Simulation summary

| Formula | Space group | System | Method | Remark | Result |
|---|---|---|---|---|---|
| hydrogen at an interstitial site near the junction of orthorhombic-phase HfO2(100) and amorphous SiO2 | - | host a-SiO2, depth from interface 1: 6.4 Å, bonded neighbors: 1 O at q = +1, 1 Si at q = -1 | HISS | one site in one model; the H stays a proton, with its electrons on the stack's own atoms; its depth differs with its charge; the same calculation in HSE06 missed its lab check | disproportionation energy U_eff for 2 D^q → D^(q+1) + D^(q−1), q = 0 -0.95 eV |
| N diffusion along the Σ5 (310)[001] symmetric tilt grain boundary in bcc W | - | - | DFT (PBEsol) | the same calculation in r2SCAN missed its lab check | activation energy for diffusion along [001] (including any defect formation energy) 1.15 eV; activation energy for diffusion along [1-30] (including any defect formation energy) 1.36 eV; change in diffusion activation energy from bulk to boundary (direction of lowest activation energy) 0.39 eV; activation energy in the easiest direction minus the bulk value, plus the segregation energy -1.99 eV |
| a-In–Ga–Zn–O with cation ratio In:Ga:Zn = 2:1:2 | - | O atom (bonded to 1 In, 1 Ga and 1 Zn at 1.82 to 2.17 Å), pristine, quenched model 5 | LAK on r2SCAN geometries | such values missed their lab check; a learned potential made the glass | ¹⁷O quadrupolar coupling constant C_Q 4.84 MHz |
| aq. reaction producing SiF(CH3)2(CH2CH3) + SiH3(OH) from Si(CH3)2(OSiH3)(CH2CH3) + HF | - | 1 M undissociated species in pure water, implicit solvent only | ωB97M-V/SMD//B3LYP-D4 | checked against only a few measurements; the continuum hydrates HF too weakly | reaction free energy at 25 °C -35.5 kJ mol⁻¹; electronic reaction energy -29.7 kJ mol⁻¹ |
| O-doped Ge (Fd-3m, 3.12 at.% substitutional O, 1.4×10²¹ cm⁻³) | - | periodic array of neutral dopants, at the undoped r2SCAN lattice, site symmetry mm2, no spin-orbit coupling, conduction band edge taken at L | HSE06 on r2SCAN geometries | not checked against measurements; the host is distorted throughout the cell; another form is close in energy, and other methods may prefer it; its carriers are neither clearly free nor bound | energy shift of the bottom of the conduction band on doping, with the cores of the host atoms lined up 0.101 eV; conduction-band-edge spectral weight after doping 74 %; oxygen character of the conduction band edge 1.0 % |
| HZO (HfZrO4) | Pc | scandium atom occupying a hafnium lattice site neighboring a nitrogen atom occupying an oxygen lattice site (Sc_{Hf}–N_{O}), polar orthorhombic phase, Hf and Zr in alternate (001) planes, charge +1, spin 1/2, on the O site with 2 Hf and 1 Zr at a mean 2.11 Å, about C1 symmetry, nucleus: O with 2 Hf at 2.12 to 2.29 Å and 2 Zr at 2.16 to 2.19 Å, 2.52 Å from the atom with the most spin | r2SCAN on HSE06 geometries | in a test radical the isotropic part was over 25% off the all-electron value | isotropic hyperfine parameter a for ¹⁷O -6.53 MHz; ¹⁷O anisotropic hfi parameter (A∥ − a)/2 -3.09 MHz |
| hydroxylated m-HfO2(-111) with terminal and bridging OH coverages of 2.3 and 2.3 nm⁻² | - | Si atom (in C3H9Si; bonded to 3 C, and to O of the surface) of reacted SiMe3F (split into C3H9Si (on O) and F (on Hf)), adsorbate coverage of 0.76 per nm² | HSE06 ΔSCF on r2SCAN+rVV10 geometries | not checked against measurements; other products may be lower | core-level Si 2p3/2 binding-energy shift (relative to Si bonded to F and 3 C in gaseous SiMe3F) -0.59 eV |
| TiN(001)/m-ZrO2(010)/TiN(001) stack with 5.5 extra O atoms per nm² | - | N atom (bonded to 6 Ti at 2.09 to 2.14 Å; 3.1 Å from the defect's centre; 4.3 Å into the electrode from the electrode's outer plane) at an N vacancy (4.3 Å into the electrode from the electrode's outer plane) in a stack | r2SCAN ΔSCF | atoms' shifts narrowly missed their lab check; one small model of the interface | N 1s BE (vs. EF, calibrated to one measured line) 397.32 eV; N 1s core-electron binding energy (CEBE) minus its mean inside the electrode without the defect 0.15 eV |
| β-Si3N4(0001) with NH2 and NH coverages of 6.0 and 6.0 nm⁻² | - | gain peak (mostly the bend of NH bonded to Hf and Si) in the infrared difference spectrum (after less before, reacting groups only, field normal to the surface, 20 cm-1 line width) of the step N-Hf(NH2)(NEtMe)2* + NH3 → N-Hf(NH2)2(NEtMe)* + HNEtMe (earlier: Hf(NEtMe)4 binds at N-H and loses NEtMe as HNEtMe, then NH3 replaces the grafted group's NEtMe with NH2, releasing HNEtMe), computational cell 1.5 nm² in area | r2SCAN+rVV10 | such values missed their lab check in r2SCAN+rVV10; the product may have lower forms | vibrational frequency in the harmonic approximation 990 cm-1 |
| alpha-Al2O3 | R-3c | Mo on Al's site, charge +1, spin 1, about C1 symmetry, nucleus: Al with 6 O at 1.85 to 1.98 Å, 3.55 Å from the atom with the most spin, mean of 2 alike | r2SCAN on HSE06 geometries | the isotropic part lacks core polarization | isotropic component of the aluminum-27 hyperfine interaction 5.91 MHz; ²⁷Al anisotropic hyperfine constant b (A∥ = a + 2b) 0.74 MHz |
| hexagonal vanadium mononitride (VN) | P-6m2 | fluorine interstitial (F_{i}), energetically preferred site, F with 3 V and 6 N neighbors, HF as the F source, H2 released | r2SCAN meta-GGA | not checked against measurements | energy of solution ΔE_sol (ZPE not included) 4.74 eV; solution energy E_sol including zero-point energy 4.76 eV |
| amorphous Ga-Zn oxide (Ga:Zn = 1:5) | - | O atom (bonded to 4 Zn; 2.46 Å from the defect) at an O vacancy holding one H (charge -1; as H on metal; the missing O was bonded to 1 Ga and 3 Zn; nearest metals Ga at 1.6 Å, Zn at 1.7 Å, Zn at 2.1 Å, Zn at 2.2 Å and Zn at 3.0 Å) | r2SCAN meta-GGA | such values missed their lab check; a learned potential made the glass; it may ionize in a larger cell; metals trap two of the electrons, and in HSE06 such forms are almost never as stable as charge +1 | ¹⁷O quadrupolar coupling constant C_Q 2.36 MHz; asymmetry parameter η of the electric field gradient tensor 0.87 |
| the reaction Rh(EtCp)(chd)* → Rh(cyclo[CH2CHCHCHCHCH])(EtCp)* + H* on Rh(111) precovered with 10.2 H per nm² | - | 1.57 nm² cell, chd: 1,3-cyclohexadiene | harmonic transition-state theory on rev-vdW-DF2 | this method missed its lab check on clean surfaces' barriers; any barrier to entering the layer is left out; may be too fast, as any rise to the separated fragments isn't counted | log10(sr) at 300 °C, with sr the reactive sticking coefficient without blocking by the layer 0.0 |
| wurtzite AlN | P63mc | Li on Al's site next to S on N's site, charge +1, spin 1, about Cs symmetry, nucleus: N with 3 Al at 1.89 to 1.93 Å and 1 Li at 2.10 Å, with the most spin, mean of 2 alike | PBEsol on HSE06 geometries | - | ¹⁴N isotropic hyperfine coupling constant 7.31 MHz; ¹⁴N dipolar HFCC A_dip (A∥ = A_iso + 2A_dip) 13.3 MHz; ¹⁴N nuclear quadrupole coupling constant 3.88 MHz; Voronoi atomic spin population ρ 0.577 electrons |
| Ru in place of one Si atom 3.4 Å below the Si/Ti-terminated TiSi(210) surface | - | axes b < c < a | RPBE on rescaled rev-vdW-DF2 geometries | the same calculation in rev-vdW-DF2 missed its lab check on pure metals | formation energy of substitutional Ru on the Si site (referenced to the elemental solids) 1.29 eV; energy change on moving the impurity to this site from an equivalent site 5.0 Å below the surface -0.12 eV |
| gaseous MnO(OH) | - | name: hydroxooxomanganese | binary-encounter-Bethe (BEB) theory on G0W0 levels//ωB97X-D3(BJ) | not checked against measurements; spin-contaminated | total electron-impact ionization cross section at 100 eV 7.47 Å²; total electron-impact ionization cross section at 200 eV 6.59 Å²; total electron-impact ionization cross section at 500 eV 4.27 Å²; total electron-impact ionization cross section at 1000 eV 2.71 Å² |
| transfer of one oxygen atom from HCOOH* to the surface, leaving CHOH*, on Mo(321) initially covered with 2.4 Cp rings/nm² | - | slab area 1.67 × 10⁻¹⁴ cm² per cell | optB88-vdW//rev-vdW-DF2 | the same calculation in rev-vdW-DF2 missed its lab check on clean surfaces' barriers; the layer has a lower arrangement that the search missed | activation barrier relative to the adsorbed reactant 0.20 eV; Ea of the reverse step, with the products adsorbed apart as the reference 1.31 eV |
| NiO(100) at zero adsorbate coverage | - | etch step SF6(g) → 2 F (each on 1 Ni) + SF4 (on 1 Ni), where the SF4 is held only through its F, with no bond from its S to the surface (SF6 breaking its S-F bond), periodic surface cell, 1.38 nm² in area | r2SCAN+rVV10 | not checked against measurements; a barrierless path may exist; a spin crossing wasn't calculated; a structure isn't fully relaxed; no Hubbard U | activation energy Ea, referenced to the adsorbed state 0.55 eV; energy of the TS referenced to the separated reactants 0.19 eV; backward reaction barrier 1.22 eV; overall barrier height, max(Ej − Ei) for state j after state i 0.55 eV |
| polar Pca2₁ Hf0.5Zr0.5O2 containing Zn on 3.12% of cation sites together with compensating O-site vacancies on 1.56% of O sites | - | (111)-oriented film at 0% epitaxial strain, biaxial, one Zr16Hf15ZnO63 special quasirandom structure, uniform switching in which polar layers become spacers and vice versa | HSE06 on r2SCAN+rVV10 geometries | not checked against measurements | energy barrier to polarisation reversal, ΔEb 52.4 meV per formula unit |
| SiOₓ glass (x = 1.75, simulated as Si40O70) | - | one NH3 molecule, at one cell's bottleneck, in a ring of 10 Si and 9 O atoms, centred 1.86 Å from the nearest atom of the undisturbed glass, closest contact H to O 2.09 Å | transition-state theory on r2SCAN+rVV10 | not checked against measurements; the glass is a bond-switching model; a lower path may be missing; uncertain by an order of magnitude or more; a real film may be far more permeable | base-10 logarithm of the gas permeability of that cell in mol/(m·s·Pa) at 200 °C in the dilute limit -22.1; base-10 logarithm of the gas permeability of that cell in mol/(m·s·Pa) at 400 °C in the dilute limit -20.2; base-10 logarithm of the gas permeability of that cell in mol/(m·s·Pa) at 900 °C in the dilute limit -18.1 |
| amorphous gallium zinc oxide with an atomic Ga:Zn ratio of 1:2 | - | O atom (bonded to 4 Zn; 3.34 Å from the defect) at interstitial H (charge +1; as a hydroxyl; nearest metals Zn at 2.3 Å, Zn at 2.4 Å, Ga at 2.6 Å, Zn at 2.7 Å and Zn at 3.1 Å) | r2SCAN meta-GGA | not checked against measurements; a learned potential made the glass; includes a lasting rearrangement of the glass; without the cell's charged background, about 0.2 eV higher per unit of positive charge; with the core hole its sign may differ | O 1s XPS binding energy shift (initial-state approximation) referenced to the mean of all O sites in the defect-free film -0.05 eV; initial-state ΔBE(O 1s) vs. the same atom without the defect 0.13 eV |
| solid Hf(C8H16NO)4 (C8H16NO has SMILES CC(C)N=C([O-])C(C)(C)C) | - | molecular crystal, space group Cc, 2 formula units per primitive cell, hypothetical packing copied from the Zr analogue | r2SCAN-D4//rev-vdW-DF2 | the same calculation in rev-vdW-DF2 missed its lab check on differences between like compounds; melting and decomposition are ignored; this method overstates metal-organics' vapor pressures, on average over tenfold | log10 of the vapor pressure in Pa at 25 °C -5.0; log10 of the vapor pressure in Pa at 200 °C 3.5; log10 of the vapor pressure in Pa at 250 °C 4.9; log10 of the vapor pressure in Pa at 300 °C 6.0; subl. temp. (VP = 1 mmHg) 432 K |
| the gas-phase reaction TaMe5 → TaMe4 + Me | - | - | a collision-limit estimate on CCSD(T)//PBE0-D3(BJ) | not checked against measurements | log10 of the upper limit to the high-pressure-limit rate constant (s⁻¹) at 200 °C -7.2; log10 of the upper limit to the high-pressure-limit rate constant (s⁻¹) at 300 °C -2.6; log10 of the upper limit to the high-pressure-limit rate constant (s⁻¹) at 400 °C 0.5 |
| solid Y(phen)(acac)3 | - | molecular crystal, space group P21/c, 4 formula units per primitive cell, hypothetical packing copied from the Er analogue | rev-vdW-DF2 | - | dens. 1.379 g/cc; unique-axis length 20.795 Å |